Calculated properties

Q: What does LAK on r²SCAN geometries give for an In atom (bonded to 6 O; 3.71 Å from the defect) at interstitial H (charge +1; as a hydroxyl; nearest metals Ga at 2.6 Å, In at 2.6 Å, Zn at 2.6 Å, Zn at 2.9 Å and Ga at 3.2 Å) in InGaZnO4 with an amorphous structure (remark: such values missed their lab check, which had only other elements; a learned potential made the glass; includes a lasting rearrangement of the glass)?
A: The ¹¹⁵In quadrupolar coupling constant C_Q is 218 MHz.

Task: estimate the RPBE result for epsilon-InNi (remark: not checked against measurements).
Answer: a-axis ρ₀λ figure of merit in the constant-mean-free-path approximation 32.8 ×10⁻¹⁶ Ω m², c-axis ρ₀λ figure of merit in the constant-mean-free-path approximation 6.34 ×10⁻¹⁶ Ω m² and (ρ₀λ)_avg, average over transport directions, constant mean free path 13.7 ×10⁻¹⁶ Ω m²